Simulation summary

β-Sn3N4 by PET-MAD-S 1.6 (machine-learned potential) => energy of formation 0.2 eV per atom
Li6AsPO8 (P23) by SevenNet-l3i5 (machine-learned potential) => longitudinal speed of sound in a polycrystal 6.372 km/s, transverse speed of sound in a polycrystal 3.641 km/s, elastic Debye temperature 552.8 K
TiN by r2SCAN+rVV10 => density of states within about 0.2 eV of the Fermi level 0.405 states/eV per atom, mean Fermi velocity 7.372 10⁵ m/s, shear modulus (Hill average) 203.6 GPa, Young's modulus (Hill average) 498.5 GPa, elastic constant C11 630.0 GPa, elastic constant C12 137.1 GPa [lab value: shear modulus = 192 GPa (cubic), Young's modulus = 440 GPa, C11 = 631 GPa (cubic), C12 = 165 GPa (cubic)]
YScGaN3 (P3m1), -1% uniaxial strain along [11-20] by PBEsol => lattice constant a 3.239 Å, lattice constant c 7.701 Å, density 5.877 g/cm³, mean distance to the nearest neighbour 2.222 Å, shortest distance from Ga to its first shell of neighbours 2.165 Å, longest distance from Ga to its first shell of neighbours 2.278 Å
ZrSi2 (Fddd, No. 70) by r2SCAN => density of states within about 0.2 eV of the Fermi level 0.308 states/eV per atom
TaNbC (P3m1, No. 156), +1.5% equibiaxial strain in (0001), other strain components zero by r2SCAN => density of states within about 0.2 eV of the Fermi level 0.264 states/eV per atom
MoReS2Se2 (P3m1) by HSE06 (remark: doubtful) => theoretical band gap 0.0 eV
SnSi6Ge7 (R3, No. 146) by rVV10 => hole mass (harmonic mean over directions) 0.119 m_e